1. EtCp(ads) → cyclo[C(CH<sub>2</sub>CH<sub>2</sub>)CHCHCHCH](ads) + H(ads) on Ru(10-11): harmonic transition-state theory on rev-vdW-DF2 (remark: this method missed its lab check on barriers) log10(k<sub>1</sub>/s⁻¹), forward step, T = 200 °C 9.1, log10(k<sub>1</sub>/s⁻¹), forward step, T = 300 °C 9.7, log10(k<sub>1</sub>/s⁻¹), forward step, T = 400 °C 10.1, log10 of the reverse reaction rate per site in s⁻¹ at unit coverages and 300 °C 6.4
2. the reaction Rh(hfac)* + H* → Rh* + Hhfac* on Rh(211), Hhfac: hexafluoroacetylacetone (enol), hfac: hexafluoroacetylacetonate: harmonic transition-state theory on RPBE//rev-vdW-DF2 (remark: the saddle is only one stage's, and another may be higher; DFT didn't follow the whole path) 200 °C forward rate constant per site at unit coverages, log10(k/s⁻¹) 2.8, 300 °C forward rate constant per site at unit coverages, log10(k/s⁻¹) 4.7, 400 °C forward rate constant per site at unit coverages, log10(k/s⁻¹) 6.0, log10 of the reverse reaction rate per site in s⁻¹ at unit coverages and 300 °C 8.0
3. the reaction Ir(CO)2* → Ir(CO)* + CO* on Ir(111): harmonic transition-state theory on rev-vdW-DF2 (remark: this method missed its lab check on barriers) log10(k<sub>1</sub>/s⁻¹), forward step, T = 200 °C 9.3, log10(k<sub>1</sub>/s⁻¹), forward step, T = 300 °C 9.8, log10(k<sub>1</sub>/s⁻¹), forward step, T = 400 °C 10.2, log10 of the reverse reaction rate per site in s⁻¹ at unit coverages and 300 °C 9.5
4. surface reaction MoOCl<sub>4</sub>_ad → MoCl<sub>4</sub>_ad + O_ad on Si-terminated MoSi<sub>2</sub>(112) (tetragonal phase) in the presence of 19.4 coadsorbed Mo per nm², slab area 1.24 × 10⁻¹⁴ cm² per cell: harmonic transition-state theory on RPBE//rev-vdW-DF2 (remark: the surface itself rearranges; the layer rearranges into a lower form than its reference; an adsorbed state may be short-lived; it may split as it lands; the barrier may be far too high, as the path may not begin at the reactant's lowest pose; only an estimate, as no saddle converged; may be too fast, as any rise to the separated fragments isn't counted) log10(k<sub>1</sub>/s⁻¹), forward step, T = 200 °C 10.0, log10(k<sub>1</sub>/s⁻¹), forward step, T = 300 °C 10.5, log10(k<sub>1</sub>/s⁻¹), forward step, T = 400 °C 10.9